First-principles data

α-quartz SiO2, C_{Si}–B_{Si}, charge 0, C1 symmetry, local vibrational mode: the highest of 6, mainly a stretch of O-C by RPBE at r2SCAN's lattice (remark: its lab check passed, but had no case like this) => harmonic wavenumber 1720 1/cm
clean Mo(110) surface, O atom (in C8H10O2Ru; bonded to C, and to 2 Mo of the surface) of reacted tricarbonyl(2,3-dimethylbutadiene)ruthenium (split into C8H10O2Ru (on Mo) and CO (on Mo)), surface coverage 0.89 nm⁻² by r2SCAN on r2SCAN+rVV10 geometries (remark: other products may be lower) => ground-state q_Bader(O) -1.15 e, Bader charge of O with the core hole (hole charge included) -0.77 e, core-hole-induced increase in the adsorbate's Bader electron count (overestimates CT) 0.81
gas-phase dissociation In(allyl)Me⁺ → In(allyl) + CH3⁺ by ωB97M-V//ωB97X-D3(BJ) (remark: not checked against measurements; a structure keeps a stray imaginary mode) => dissociation energy at 0 K 4.71 eV
211 MAX phase Ta2AlC by HSE06 hybrid DFT (remark: not checked against measurements) => ρ₀λ product along a (constant mean free path approximation) 10.2 ×10⁻¹⁶ Ω m², ρλ along the c axis at constant λ 47.3 ×10⁻¹⁶ Ω m², direction-averaged ρ₀λ product (constant mean free path approximation) 13.9 ×10⁻¹⁶ Ω m²